Computed values

crystal  space group  system  method  remark  surface energy per unit area [J/m^2]
O3-NaScO₂  R-3m  (10-14) face  DFT-r2SCAN  -  0.9
tetragonal Pt₅CdP  P4/mmm  (113) face  DFT-r2SCAN  -  1.5
rhombohedral LiVO₃  R-3  (0001) face  DFT-r2SCAN  -  0.4
NaIn3As2Se2  P-4m2  (001) surface  r2SCAN+rVV10  -  0.5
cubic Ta₃Co₃C  Fd-3m  (100) face  DFT-r2SCAN  -  3.0
orthorhombic Ba₄CaCuSi₈B₄O₂₈  Fmm2  (111) face  DFT-r2SCAN  perhaps lowered by a distortion  1.0
triclinic Mg₇SnSb₈F₄₀  P1  (110) face  DFT-r2SCAN  -  0.3
triclinic Cd₄Te₃O₁₁(TeO₃)  P-1  (2-10) face  DFT-r2SCAN  -  0.8
orthorhombic Ag₈CrSn₃Te₄S₈  Fmm2  (010) face  r2SCAN+rVV10  may be polar  0.5
tetragonal Cd₅OS₄  I-4  (312) face  r2SCAN+rVV10  -  0.6
tetragonal Ba₁₆YAg₈Sc₇O₃₂  I4/mmm  (001) face  DFT-r2SCAN  -  1.1
CdAl4O7  C2/c  (110) surface  DFT-r2SCAN  -  1.6
rhombohedral Hf₃O  R-3c  (11-23) face  r2SCAN+rVV10  -  2.2
Ni5B2  C2/c  (110) surface, no spin  RPBE  -  2.1
cubic PrEuRuH₆  F-43m  (211) face  DFT-r2SCAN  -  0.9
monoclinic Ba₃SrRu₂O₉  C2/c  (11-1) face  r2SCAN+rVV10  may be polar  1.1
orthorhombic ordered Ta₀.₇₅Nb₀.₂₅C  Cmmm  (201) face  DFT-r2SCAN  -  1.7
monoclinic CuZnGaTe₃  Cm  (010) face  DFT-r2SCAN  -  0.3
triclinic Au₃Sb(NO₂)₄(NO₃)₁₆  P-1  (10-2) face  r2SCAN+rVV10  -  0.2
HfMoN2  Pnma  (110) surface  DFT-r2SCAN  -  2.1
tetragonal KNaPrNbO₅  P4/nmm  (001) face  DFT-r2SCAN  -  0.6
monoclinic Ca₇MgZn₈O₁₆  Cm  (11-2) face  DFT-r2SCAN  -  1.1
rhombohedral Ba₁₅PbZr₁₂Ti₄O₄₈  R3m  (11-20) face  DFT-r2SCAN  -  1.3
cubic CaZrPd₂  Fm-3m  (331) face  DFT-r2SCAN  -  1.0
Ca2MgIrO6  P21/c  (111) surface  DFT-r2SCAN  -  1.4
cubic Sc₄As₃  I-43d  (310) face  DFT-r2SCAN  -  1.1
BaAg2GeS4  I-42m  (001) surface  r2SCAN+rVV10  -  0.5
hexagonal W₅N₆  P6₃/mcm  (10-13) face  DFT-r2SCAN  -  2.8
ThNi2Sn2  P4/nmm  (112) surface, no spin  DFT-r2SCAN  -  1.3
orthorhombic Ca₂Pd₄Ga₃  Cmce  (041) face  DFT-r2SCAN  -  1.1
orthorhombic SrAuGa  Imm2  (010) face  r2SCAN+rVV10  -  1.1
Ag5Au4Zn2  C2/m  (31-2) surface  DFT-r2SCAN  -  0.9